DFT results

According to optB88-vdW//rev-vdW-DF2, the bond scission of adsorbed CH2CH that gives CH2* and CH* on the Al-terminated (100) surface of RuAl (remark: the same calculation in rev-vdW-DF2 missed its lab check) has a forward activation barrier from the adsorbed reactant of 1.98 eV.
At the B2GP-PLYP-D3(BJ)//ωB97X-D3(BJ) level, I atom elimination from SnI3 upon gas-phase electron capture to leave the SnI2⁻ anion (remark: not checked against measurements) shows a reaction threshold energy from thermochemistry at 0 K of -0.81 eV.
According to ωB97M-V//r2SCAN+rVV10, the reaction O-H* + HfCp(OMe)3 → O-Hf(OMe)3* + CpH (HfCp(OMe)3 = (cyclopentadienyl)trimethoxohafnium) on a-HfO2 slab with 6.7 surface OH per nm² (1.19 nm² cell) (remark: not checked against measurements; one patch of a glass that a learned potential made) has an energy of the adsorbed products relative to the separated reactants of -2.16 eV, a ΔE_rxn (separated reactants → separated products) of -1.64 eV, a ΔE_rxn (separated reactants → separated products, surface annealed) of -1.81 eV and an energy required to desorb the gaseous product of 0.52 eV.
According to transition-state theory on HSE06-D3(BJ)//r2SCAN+rVV10, the reaction C4H10O3P* + H2 → BuPO3H2 + H* at a full inhibitor layer of butylphosphonic acid (bound by BuPO3H2 + OH* → PC4H10O3* + H2O; 3.4 per nm²) on a-TiO2 slab with 4.1 surface OH per nm² (1.46 nm² cell, gas at 10 Pa) (remark: r2SCAN+rVV10 missed its lab check on layers' densities and losses; a lower path may exist; no saddle was found; one patch of a glass that a learned potential made; the loss may only thin the layer) has a log10 of the net rate per site in s⁻¹ at 150 °C, ignoring competing reactions of -29.7, a log10 of the net rate per site in s⁻¹ at 250 °C, ignoring competing reactions of -22.0, a log10 of the net rate per site in s⁻¹ at 350 °C, ignoring competing reactions of -16.8 and a log10 of the net rate per site in s⁻¹ at 450 °C, ignoring competing reactions of -13.1.
According to LDA, monoclinic ZrO2, space group P21/c, with Ti substituted on 6.25% of the cation sublattice (clamped to the polar phase's (001) plane at -1% biaxial strain, in its own lowest orientation, one quasi-random Zr30Ti2O64 cell) (remark: not checked against measurements) has a ΔE relative to the polar Pca2_1 film of -35.5 meV per formula unit.
According to B2GP-PLYP-D3(BJ)//ωB97X-D3(BJ), gaseous MoO2Br2 (name: dibromodioxomolybdenum) (remark: not checked against measurements) has a first vertical ionization energy of 11.09 eV, a first adiabatic ionization energy of 10.94 eV, a vertical electron affinity (VEA) of 1.77 eV, an AEA of 2.45 eV and an E(neutral) − E(anion) at the anion's equilibrium geometry of 2.72 eV.
At the r2SCAN level, an O atom (bonded to 4 In; 3.97 Å from the defect) at interstitial H (charge -1; as a hydroxyl; nearest metals In at 2.6 Å, In at 2.6 Å, In at 2.8 Å, In at 2.9 Å and In at 3.0 Å) in amorphous 10:1:1 indium-gallium-zinc oxide (remark: not checked against measurements; a learned potential made the glass; it may ionize in a larger cell; metals trap two of the electrons, and in HSE06 such forms are almost never as stable as charge +1; includes a lasting rearrangement of the glass; without the cell's charged background, about 0.2 eV higher per unit of positive charge; with the core hole its sign may differ) shows an O 1s binding energy shift in the initial-state approximation, relative to the O mean in the pristine film of -0.22 eV and a change in the atom's initial-state O 1s binding energy on introducing the defect of -0.23 eV.
According to B2GP-PLYP-D3(BJ)//ωB97X-D3(BJ), the gas-phase dissociative electron attachment e⁻ + (CF3CO)2O → CF3C(O)OCO⁻ (as loosely held pieces) + CF3 (parent molecule: trifluoroacetic anhydride) (remark: not checked against measurements) has a reaction threshold energy from thermochemistry at 0 K of -0.51 eV.
According to rev-vdW-DF2 with HSE06 band edges, an interstitial lithium atom in B-Ta2O5 (with the pure elements as reservoirs) (remark: a lower state may be missing; not checked against measurements) has a formation energy for EF in the middle of the band gap of -3.18 eV and an equilibrium charge state for a mid-gap Fermi level of 1 e.
According to r2SCAN-D4//ωB97X-D3(BJ), the polar dissociation of an isolated GeF3Cl molecule to GeF3⁺ and Cl⁻ by electron impact (remark: not checked against measurements) has a reaction threshold energy from thermochemistry at 0 K of 10.55 eV.
At the r2SCAN-D4//ωB97X-D3(BJ) level, the appearance of F⁺ from gaseous PH2F under electron impact (co-products: PH2 + 2 e⁻) (remark: not checked against measurements) shows a reaction threshold energy from thermochemistry at 0 K of 22.13 eV.
At the r2SCAN level, an interstitial hydrogen atom in hexagonal La2O3 (in its lowest form at each charge) (remark: not checked against measurements) shows a lowest principal elastic dipole moment at charge -1 and EF = Ev (positive sign: defect expands the lattice) of 0.0 eV, a P2 (principal elastic dipole components ordered P1 ≤ P2 ≤ P3, positive = expansive), q = -1, EF = E_VBM of 5.4 eV and a largest elastic dipole eigenvalue at charge -1, Fermi energy at the valence-band maximum (positive if the lattice expands) of 5.4 eV.
At the CCSD(T)//PBE0-D3(BJ) level, the gas-phase reaction AlH(CH3)I → AlHI + CH3 (remark: not checked against measurements) shows a ΔrH(298 K) of 338.5 kJ/mol.
According to ωB97M-V//ωB97X-D3(BJ), gaseous Te(iPr) (name: isopropyltellurium) (remark: a structure keeps a stray imaginary mode) has a Te 5p character of the orbital vacated on vertical ionization of 97 % and an rms radius of the hole orbital for vertical ionization of 1.6 angstrom.
At the a collision-limit estimate on PBE0-D3(BJ) level, the gas-phase reaction Al(allyl)Me2 → AlMe2 + allyl (remark: not checked against measurements) shows a log10 of the upper limit to the high-pressure-limit rate constant (s⁻¹) at 200 °C of -11.5, a log10 of the upper limit to the high-pressure-limit rate constant (s⁻¹) at 300 °C of -6.2 and a log10 of the upper limit to the high-pressure-limit rate constant (s⁻¹) at 400 °C of -2.6.
At the r2SCAN+rVV10 level, the perovskite compound SrTiO3 ((001) film at +0.5% biaxial strain, space group Ima2, pseudocubic axes a ≤ b) (remark: not checked against measurements; its symmetry isn't settled; omits the quantum motion that keeps real SrTiO3 non-polar) shows a site-averaged Ti polar displacement δa of 0.061 angstrom, an average polar displacement of Ti along b of 0.061 angstrom and a site-averaged Ti polar displacement δc of 0.000 angstrom.
According to r2SCAN, the zinc–carbon complex (Zn_Si–C_Si) in Si (net spin 1 μB at charge -1 and 0 μB at charge -2) (remark: such barriers missed their lab check, and real ones can be far lower) has a classical e⁻ capture barrier (CCD curve crossing, q_initial = -1) of 0.07 eV, a ΔEb for e⁻ capture (Marcus), initial charge state -1 of 0.14 eV and a Marcus hole-capture barrier, q = -2 of 0.48 eV.
According to ωB97M-V//ωB97X-D3(BJ), the product complex of the gas-phase protolysis RhCp(CO)2 + HI → RhI(CO)2 + CpH (singlet) (remark: not checked against measurements) has a relative enthalpy at 298 K (vs. separated reactants) of -47.7 kJ/mol.
At the PBEsol level, diffusion of the Si self-interstitial in bulk C11b MoSi2 (remark: not checked against measurements) shows a barrier to migration of 0.41 eV.
At the LAK on r2SCAN geometries level, a Ga atom (bonded to 4 O at 1.81 to 1.87 Å) in amorphous In-Ga oxide (In:Ga = 1:5) (defect-free, quenched sample 1) (remark: such values missed their lab check; a learned potential made the glass) shows a ⁷¹Ga quadrupolar coupling constant C_Q of -14.8 MHz.
According to r2SCAN ΔSCF on r2SCAN+rVV10 geometries, a Cl atom (bonded to Ni and 2 Al of the surface) of reacted PCl3 (split into P (on Al and Ni) and 3 × Cl (on Al and Ni)) on clean NiAl(110) (coverage 1.08 per nm²) (remark: not checked against measurements; other products may be lower) has a Cl 2p3/2 binding energy shift relative to Cl bonded to P in gas-phase PCl3 (work function of the adsorbate-free surface added) of -2.72 eV, an initial-state contribution to the Cl 2p3/2 core-level shift relative to Cl bonded to P in gas-phase PCl3, with the work function of the adsorbate-free surface added of 0.14 eV and a screening term in ΔEB(Cl 2p3/2) relative to P-bound Cl in PCl3(g), with the adsorbate-free work function φ added to the Fermi-referenced EB of -2.86 eV.
At the rev-vdW-DF2 level, Rh(cyclo[C(CH2)CHCHCHCH]) adsorbed on Rh(211) shows a sum of net atomic Bader charges over the adsorbate of -0.14 e, an adsorption-induced work function shift Δφ for a surface area of 1.07 nm² per adsorbate of -0.78 eV and an ω_max of the adsorbate (harmonic) of 3108 cm-1.
According to ωB97M-V//ωB97X-D3(BJ), gaseous PGMEA (name: 1-methoxy-2-propyl acetate) (remark: not checked against measurements; the ion is at best metastable) has an AEA (anion consists of loosely bound fragments) of -0.19 eV.
At the LAK on r2SCAN geometries level, 4.5×10²⁰ cm⁻³ Te-doped SiC (polytype 3C, F-43m, C-site dopant fraction 0.926%) (periodic array of neutral dopants, at the undoped r2SCAN lattice, no spin-orbit coupling) (remark: the same calculation in HSE06 missed its lab check) shows a calculated energy gap change of the dopant-free host with an equal number of excess electrons in a homogeneous neutralizing background of -0.030 eV, an optical mass m_opt with the donors replaced by host atoms and jellium at the same free-electron count of 0.356 m0 and a bare plasma frequency ωp of the dopant-free host with equally many electrons in jellium of 1.86 eV.